Computed values

[DFT-r2SCAN] amorphous InGaZnO4 (a-InGaZnO4), O vacancy (charge +1; the missing O was bonded to 3 In and 1 Ga; nearest metals In at 2.0 Å, In at 2.1 Å, In at 2.4 Å, Ga at 2.4 Å and Ga at 2.9 Å) (remark: not checked against measurements; a learned potential made the glass; this form is never the stable one in HSE06): RMS field spread σB of the whole In, Ga and H EPR hyperfine pattern about its center of gravity = 450.9 mT, square root of the second central moment of the full EPR spectrum due to In, Ga and H hyperfine interactions without the nucleus contributing most = 41.1 mT, spin PR (fraction of the ~170-atom supercell) = 0.041
[DFT-r2SCAN] amorphous In-Ga-Zn oxide (In:Ga:Zn = 1:2:1), O vacancy holding one H (charge 0; as H on metal; the missing O was bonded to 1 In and 2 Ga; nearest metals In at 1.7 Å, Ga at 1.8 Å, In at 2.7 Å, Ga at 2.8 Å and Ga at 3.3 Å) (remark: not checked against measurements; a learned potential made the glass; it may ionize in a larger cell; this form is never the stable one in HSE06): RMS field spread σB of the whole In, Ga and H EPR hyperfine pattern about its center of gravity = 226.6 mT, square root of the second central moment of the full EPR spectrum due to In, Ga and H hyperfine interactions without the nucleus contributing most = 45.0 mT, spin PR (fraction of the ~170-atom supercell) = 0.061